DFT results

Task: estimate the r²SCAN+rVV10 shifted to the HSE06 gap result for monoclinic C₁₅H₁₁Br₂MnN₃ [C2/c, No. 15].
Answer: 589 nm refractive index for polarization 56° off the c-axis 1.62, RI at 589 nm (along b) 2.02 and real part of the refractive index at 589 nm with the electric field 18° off the a axis 2.06

Q: What does r²SCAN+rVV10 shifted to the HSE06 gap give for orthorhombic KLiSe₄Y₂ [Cmcm, No. 63]?
A: The a-axis refractive index at 589 nm is 2.57, the RI at 589 nm (along b) is 2.50 and the RI at 589 nm (along c) is 2.52.

Task: estimate the r²SCAN shifted to the HSE06 gap result for triclinic LiH₂C₅O₄ [P1̄, No. 2].
Answer: 589 nm refractive index for polarization 30° off the c-axis 1.47, principal refractive index at 589 nm (24° from b) 1.90 and real part of the refractive index at 589 nm with the electric field 41° off the a axis 1.92

Q: What does r²SCAN shifted to the HSE06 gap + spin-orbit coupling give for Cs2PbICl3 [I4mm]?
A: The real part of the refractive index at 589 nm with the electric field perpendicular to c is 2.02 and the RI at 589 nm (along c) is 1.99.